Computed values

Q: What does HSE06 give for rhombohedral Sn$_{2}$Hg$_{3}$Se$_{2}$Te$_{3}$ (space group R3m)?
A: The calculated band gap is 0.0 eV.

Q: What does PBEsol give for monoclinic Ca$_{2}$ReNi$_{2}$ (space group C2/m)?
A: The formation energy is 0.1 eV/atom.

Task: estimate the r2SCAN-L result for B2 ScCo.
Answer: formation energy -0.4 eV/atom

Task: estimate the HSE06 result for hexagonal Pd$_{2}$Ge (under biaxial strain of +3% in the (0001) plane).
Answer: lowest optical phonon at the zone centre (negative if imaginary) 55.20 cm⁻¹